DFT results

r2SCAN ΔSCF on r2SCAN+rVV10 geometries gives a surface Al atom (bonded to 3 O, and to N of the adsorbate; 0.4 Å above the adsorbate-free surface's top heavy atom; one of 3 alike) beside intact adsorbed Al(NMe2)3 on bare α-Al2O3(0001) (coverage 0.73 per nm²) (remark: its lab check passed, but had no case like this; partly dissociated, with a bond stretched by over 18%) a core-level Al 2p3/2 binding-energy shift (relative to the substrate's own line) of -0.34 eV, an initial-state part of the Al 2p3/2 shift (relative to the substrate's own line) of -0.53 eV and a final-state (screening) part of the Al 2p3/2 shift (relative to the substrate's own line) of 0.19 eV.

rev-vdW-DF2 predicts that Al(iPr-amd)(C2H5) adsorbed on Al/Cu-terminated θ-CuAl2(101) (iPr-amd: N,N'-diisopropylacetamidinate) (remark: this method missed its lab check) has a formation energy (against Al(s), CH4(g), NH3(g) and H2(g)) of 5.64 eV.

ωB97X-D3(BJ) predicts that gaseous SiH2IOOH has a dipole moment of 0.47 D.

r2SCAN ΔSCF predicts that substitutional scandium on the gallium site complexed with substitutional scandium on the gallium site in wurtzite gallium nitride (charge 0, atom: N with 4 Ga at 1.96 to 1.98 Å, 3.1 Å from the defect) (remark: such values missed their lab check) has a core-level N 1s binding-energy shift (relative to the perfect crystal) of 0.10 eV, an initial-state part of the N 1s shift (relative to the perfect crystal) of 0.17 eV and a final-state (screening) part of the N 1s shift (relative to the perfect crystal) of -0.07 eV.

r2SCAN+rVV10 gives a shorted capacitor of wurtzite Al0.67Sc0.33N (0001) on Mo(110) and under Ti-ended TiN(111) (8 cation planes thick, ordered alloy with zigzag chains of the rarer cation, bcc Mo and rock-salt TiN strained to fit the film, abrupt single-domain model, polarized away from the top interface, at the interface that the polarization points away from) (remark: not checked against measurements; the top electrode is strained by up to 5.6%) an areal density of contacts from the film's N to the electrode's Ti of 25.3 per nm², a shortest length of contacts from the film's N to the electrode's Ti of 2.22 Å, a mean length of contacts from the film's N to the electrode's Ti of 2.30 Å, an areal density of contacts from the film's Al to the electrode's Ti of 14.5 per nm², a shortest length of contacts from the film's Al to the electrode's Ti of 2.63 Å and a mean length of contacts from the film's Al to the electrode's Ti of 2.87 Å.

LDA gives a bilayer of BiTeI (Te-Bi-I from the bottom) on BiTeI (I-Bi-Te from the bottom) in AcB CbA stacking (site order: bottom to top, uppercase = anion) (remark: not checked against measurements) a calculated band gap of 1.1 eV.

r2SCAN predicts that the 12 O atoms (those within 4 Å of the defect) at an O vacancy (charge +2; the missing O was bonded to 2 In, 1 Ga and 1 Zn; nearest metals Ga at 1.6 Å, Zn at 1.9 Å, In at 2.5 Å, In at 2.7 Å and In at 3.3 Å) in amorphous In-Ga-Zn oxide (In:Ga:Zn = 2:1:2) (remark: not checked against measurements; a learned potential made the glass; includes a lasting rearrangement of the glass; without the cell's charged background, about 0.2 eV higher per unit of positive charge) has a mean initial-state O 1s binding-energy shift (relative to the same atoms without the defect) of 0.22 eV.

transition-state theory on RPBE//r2SCAN+rVV10 predicts that the reaction O-SbCl2* + H2S → O-SbCl(SH)* + HCl (co-reactant's ligand exchange; following O-H* + SbCl3 → O-SbCl2* + HCl; the grafted Sb is bonded to one O of the surface) on alpha-cristobalite SiO2 (101) surface, single silanol coverage 4.9 /nm² (1.63 nm² surface cell) (remark: r2SCAN+rVV10 missed its lab check on barriers; a higher saddle may lie on the way) has a log10 of the rate of crossing the barrier in s⁻¹ (from the gas at 1 Torr, per free site, 100 °C) of -8.0, a log10 of the rate of crossing the barrier in s⁻¹ (from the gas at 1 Torr, per free site, 200 °C) of -6.0, a log10 of the rate of crossing the barrier in s⁻¹ (from the gas at 1 Torr, per free site, 300 °C) of -4.7 and a log10 of the rate of crossing the barrier in s⁻¹ (from the gas at 1 Torr, per free site, 400 °C) of -3.7.

r2SCAN+rVV10 gives a 4-atom Fe cluster on hydroxylated monoclinic HfO2(-111), with 2.3 terminal OH and 2.3 bridging OH per nm² (lowest form found, unreacted with the surface) (remark: this method missed its lab check) a binding energy per atom against isolated adatoms (positive if bound) of 0.73 eV, an energy per atom relative to the bulk metal of 2.07 eV, a binding energy per atom against free atoms (positive if bound) of 2.82 eV and an energy to split into adsorbed clusters of 2 and 2 atoms of 1.17 eV.

HSE06-D3(BJ)//r2SCAN+rVV10 predicts that the etch step *TiCl + HCl(g) → *TiCl-Cl + H (on 1 O) (HCl splitting its H-Cl bond; once the site has reacted with 1 HCl) on pristine tetragonal SrTiO3(001) with TiO2 termination (1.21 nm² surface cell) (remark: not checked against measurements; other bonds change too; the product isn't quite the equation's) has a reaction energy (from the separated reactants to the product) of -1.75 eV.

r2SCAN gives polar orthorhombic HfO2 (space group 29) with cation-site La at 6.25% and compensating O vacancies on 1.56% of the O sublattice (Hf30La2O63 SQS (one configuration), (111) film strained biaxially by -2%, collective polarization reversal, anions crossing the cation planes, Pbcm-mediated) (remark: not checked against measurements) a switching barrier of 154.8 meV per formula unit, an energy of the reversed state relative to the start, with the dopants left in place of 13.3 meV per formula unit and a spontaneous polarization (half the charge switched along c) of 66.4 μC/cm².

r2SCAN+rVV10 predicts that the band of the Ti-Cl stretch of Cl bonded to Ti (one mode per cell) at the reacting site after the step TiCl4 → TiCl3* + Cl* on O/Ru(0001) at θ = 1/4 ML, hcp hollow sites, (2×2) (cell area 1.0 nm²) (remark: such values missed their lab check in r2SCAN+rVV10; the product may have lower forms) has a harmonic wavenumber of 441 cm-1.

r2SCAN gives an O atom (bonded to 4 Zn; 2.82 Å from the defect) at an O vacancy holding one H (charge -1; as H on metal; the missing O was bonded to 1 In and 3 Zn; nearest metals Zn at 1.6 Å, Zn at 1.9 Å, In at 2.1 Å, Zn at 2.5 Å and Zn at 3.1 Å) in non-crystalline In-Zn oxide of metal composition In:Zn = 1:5 (remark: such values missed their lab check; a learned potential made the glass; it may ionize in a larger cell; metals trap two of the electrons, and in HSE06 such forms are almost never as stable as charge +1) a quadrupole coupling C_Q of ¹⁷O of 1.82 MHz and a field-gradient asymmetry η of 0.50.

HSE06 on r2SCAN geometries predicts that interstitial Ru in amorphous ZrSiO4 (ensemble mean over amorphous models, lowest-energy site in each) (remark: not checked against measurements; a learned potential made the glass) has a transition level above valence band (+4/+3) of 1.33 eV, a transition level above valence band (+3/+2) of 2.25 eV, a transition level above valence band (+2/+1) of 3.03 eV, a transition level above valence band (+1/0) of 3.71 eV and a transition level above valence band (0/-1) of 4.44 eV.

HSE06 ΔSCF on r2SCAN geometries gives a metal with a share of the trapped electrons at an O vacancy holding one H (charge -1; with two electrons trapped on metals) in amorphous InGaZnO_x (In/Ga/Zn molar ratio 1/2/1) (remark: not checked against measurements; a learned potential made the glass; without the cell's charged background, about 0.2 eV higher per unit of positive charge; some sites may ionize in a larger cell; some sites aren't minima in HSE06; some sites include a lasting rearrangement of the glass; most sites are probably less stable than at charge +1) a core-level In 3d binding-energy shift (relative to its element's mean in the defect-free film, mean over the 3 sites where it's bonded to 3 O) of -0.75 eV, a core-level In 3d binding-energy shift (relative to its element's mean in the defect-free film, mean over the 13 sites where it's bonded to 4 O) of -0.52 eV and a core-level In 3d binding-energy shift (relative to its element's mean in the defect-free film, mean over the 3 sites where it's bonded to 5 O) of -0.68 eV.

r2SCAN+rVV10//rev-vdW-DF2 predicts that CH3CHCH2(ads) on Mo5Si3(110) with Si termination (remark: the same calculation in rev-vdW-DF2 missed its lab check) has an adsorption energy (negative if bound) of -1.55 eV and a formation energy (against CH4(g) and H2(g)) of 1.62 eV.

r2SCAN+rVV10 gives the reaction NH3(g) → NH2* + H* (dissociative adsorption) at two neighbouring top atoms (bare C and bare C) on otherwise hydrogen-terminated diamond(111) (0.88 nm² surface cell) (remark: this method missed its lab check on barriers; a spin crossing wasn't calculated; a structure isn't fully relaxed; its electronic state is in doubt) a transition-state energy (relative to the separated reactants) of 0.30 eV.

HSE06 gives an O vacancy holding one H in amorphous Sn-Zn oxide (Sn:Zn = 1:1) (mean over sites) (remark: a learned potential made the glass; not checked against measurements; only 4 of 12 sites gave a value) a lowest single-hop barrier (charge +1, H moves among the metals) of 1.16 eV.

optB88-vdW//rev-vdW-DF2 gives Al(CH3CH(CH2)CH3)2(acac) adsorbed on the Al/Ru-terminated RuAl(110) surface (acac: acetylacetonate) (remark: the same calculation in rev-vdW-DF2 missed its lab check) an adsorption energy (negative if bound) of -2.42 eV and a formation energy (against Al(s), CH4(g), H2O(g) and H2(g)) of 5.72 eV.

r2SCAN gives a phosphorus vacancy complexed with the hydrogen interstitial in ZB indium phosphide (charge 0, C2v symmetry, local vibrational mode: the 3rd highest of 3, a bend or wag of H across its bonds to In and In) (remark: the cell may be too small; may depend on the cell's size and k-points) a share of the mode's kinetic energy (on the defect's H) of 0.98 and an angle of the motion from a ⟨110⟩ direction (for the defect's H) of 0 degrees.

transition-state theory on r2SCAN+rVV10 predicts that the reaction PH3(g) + Cl* → PH2* + HCl(g) (exchange with a surface group; the two bonds swap partners) at a surface Sn atom next to Ge on Ge(001)-(2×1):Cl (2.56 nm² surface cell) (remark: not checked against measurements) has a log10 of the rate of crossing the barrier in s⁻¹ (from the gas at 1 Torr, per free site, 300 °C) of -2.0, a log10 of the rate of crossing the barrier in s⁻¹ (from the gas at 1 Torr, per free site, 400 °C) of -1.4, a log10 of the rate of crossing the barrier in s⁻¹ (from the gas at 1 Torr, per free site, 500 °C) of -0.9, a log10 of the rate constant of crossing the barrier in s⁻¹ (from the adsorbed state, 300 °C) of 6.7, a log10 of the rate constant of crossing the barrier in s⁻¹ (from the adsorbed state, 400 °C) of 7.6 and a log10 of the rate constant of crossing the barrier in s⁻¹ (from the adsorbed state, 500 °C) of 8.3.

RPBE gives Sb/Pd(111) (single adatom, B step, triangular microfacet) (remark: the same calculation in r2SCAN+rVV10 missed its lab check on barriers; the slab's magnetism may be an artefact) a hopping barrier on the upper terrace of 0.113 eV, a hopping barrier along the step's foot of 0.514 eV, a barrier for descending the step by a hop, from its upper edge of 0.742 eV, a Ehrlich-Schwoebel barrier by a hop (descent saddle less terrace saddle) of 0.750 eV, a barrier for descending the step by exchange, from its upper edge of 0.043 eV and a Ehrlich-Schwoebel barrier by exchange (descent saddle less terrace saddle) of 0.051 eV.

LAK ΔSCF on r2SCAN geometries predicts that an In atom (with a share of the trapped electrons; neighbours O at 2.03, 2.14 and 2.19 Å; nearest metal Ga at 2.53 Å; 3.4 Å from the defect) at interstitial H (charge -1; as a hydroxyl; nearest metals Ga at 2.5 Å, Ga at 2.7 Å, In at 2.7 Å, In at 2.7 Å and Zn at 2.8 Å) in amorphous In-Ga-Zn oxide (In:Ga:Zn = 1:4:1) (remark: not checked against measurements; a learned potential made the glass; metals trap two of the electrons, and in HSE06 such forms are almost never as stable as charge +1; includes a lasting rearrangement of the glass; without the cell's charged background, about 0.2 eV higher per unit of positive charge) has a core-level In 3d binding-energy shift (relative to its element's mean in the defect-free film) of -0.23 eV.

r2SCAN ΔSCF on r2SCAN+rVV10 geometries predicts that a surface Co atom (bonded to 9 Co, and to Si and Br of the adsorbate; 0.2 Å above the adsorbate-free surface's top heavy atom) beside reacted SiBr4 (split into BrSi (on Co) and 3 × Br (on Co)) on bare Co(0001) slab (surface coverage 1.19 nm⁻²) (remark: its lab check passed, but had no case like this; other products may be lower; about the mean of a spin-split line) has a core-level Co 2p3/2 binding-energy shift (relative to the substrate's own line) of -0.14 eV, an initial-state part of the Co 2p3/2 shift (relative to the substrate's own line) of -0.13 eV and a final-state (screening) part of the Co 2p3/2 shift (relative to the substrate's own line) of -0.01 eV.

LAK on r2SCAN geometries predicts that an O atom (bonded to 1 Ga and 3 Zn; 3.30 Å from the defect) at an O vacancy (charge 0; the missing O was bonded to 4 Zn; nearest metals Zn at 1.6 Å, Zn at 1.7 Å, Zn at 1.7 Å, Zn at 2.0 Å and Zn at 3.1 Å) in non-crystalline Ga-Zn oxide of metal composition Ga:Zn = 1:5 (remark: such values missed their lab check; a learned potential made the glass) has a quadrupole coupling C_Q of ¹⁷O of 3.70 MHz.

HSE06 gives substitutional potassium on the zinc site in zinc-blende ZnS (Δμi = 0 for all elements, relative to the elemental phases) (remark: not checked against measurements) a formation energy with Fermi level in mid gap of 1.93 eV, a most stable charge with Fermi level in mid gap of -1 e, a formation energy with Fermi level at valence band top (charge +1) of 2.29 eV and a formation energy with Fermi level at valence band top (charge -1) of 3.61 eV.

harmonic transition-state theory on r2SCAN+rVV10//rev-vdW-DF2 predicts that N2H4* → 2 NH2* at an Rh(111) surface covered beforehand by 1.9 (EtCp) per square nanometre (surface cell area 1.57 nm²) (remark: the same calculation in rev-vdW-DF2 missed its lab check on clean surfaces' barriers; the slab's lower magnetic state isn't used) has a log10 of the forward rate constant in s⁻¹ (200 °C) of 8.1, a log10 of the forward rate constant in s⁻¹ (300 °C) of 8.8, a log10 of the forward rate constant in s⁻¹ (400 °C) of 9.3 and a log10 of the backward rate constant in s⁻¹ (300 °C, per site at unit coverages) of -3.6.

harmonic transition-state theory on optB88-vdW//rev-vdW-DF2 predicts that the dissociation of Si2H6* into SiH3SiH2* and H* on the Si-terminated C54 TiSi2(111) surface precovered with 5.9 I atoms/nm² (surface cell area 1.36 nm²) (remark: the same calculation in rev-vdW-DF2 missed its lab check on clean surfaces' barriers; the layer has a lower arrangement that the search missed; the surface itself rearranges; the layer rearranges into a higher form than its reference, and a lower one may exist) has a log10 of the forward rate constant in s⁻¹ (200 °C) of 4.0, a log10 of the forward rate constant in s⁻¹ (300 °C) of 5.2 and a log10 of the forward rate constant in s⁻¹ (400 °C) of 6.1.

rev-vdW-DF2 predicts that CH2 adsorbed on a silicon-terminated CoSi2(111) slab precovered with 5.4 nitrogen atoms per nm² (surface cell area 1.12 nm²) (remark: the surface itself rearranges; the layer rearranges into a lower form than its reference; may include a further rebuilding of the surface; the layer is metastable) has a shortest bond from adsorbate C to surface Si of 1.82 Å, a shortest bond from adsorbate C to surface Co of 2.12 Å and a longest C-H bond length within the adsorbate of 1.10 Å.

r2SCAN predicts that an In atom (bonded to 6 O at 2.15 to 2.25 Å) in amorphous InGaZnO_x (In/Ga/Zn molar ratio 5/1/6) (undefected host, quenched structure no. 7) (remark: such values missed their lab check, which had only other elements; a learned potential made the glass) has a quadrupole coupling C_Q of ¹¹⁵In of -145 MHz and a field-gradient asymmetry η of 0.53.

r2SCAN predicts that an additional S atom in a-WSi2 (one model cell, saddle point controlling the easiest unbounded migration path, neighbouring Si (2.11, 2.13 Å) and W (2.31 Å), no ZPE) (remark: not checked against measurements; for H in metallic glasses such barriers are mostly above the measured ones; a learned potential made the glass) has an activation energy of permeation (per atom, from triplet S2 gas) of 2.48 eV.

LAK on r2SCAN geometries predicts that an O atom (bonded to 3 In; 2.42 Å from the defect) at an O vacancy (charge 0; the missing O was bonded to 4 In; nearest metals In at 1.8 Å, In at 2.0 Å, In at 2.4 Å, In at 2.7 Å and In at 3.6 Å) in amorphous InGaZnO_x (In/Ga/Zn molar ratio 4/1/1) (remark: such values missed their lab check; a learned potential made the glass; it may ionize in a larger cell) has a quadrupole coupling C_Q of ¹⁷O of 5.10 MHz.